Computed values

With LC-ωPBE-D3(BJ)/SMD//B3LYP-D4, we obtain for the reaction of F⁻ with SiF₃-CH₂F in water that breaks the Si-C bond (cluster model of an as-made or post-plasma low-k film) (3 added explicit waters, c(etchant) = 1 mol/L, along the associative path) (remark: this method missed its lab check) an activation free energy at 25 °C (largest rise from the reactants or any earlier minimum) of 120.0 kJ/mol and a log10(k_Eyring/s⁻¹) per bond at 25 °C with 1 mol/L etchant of -8.2.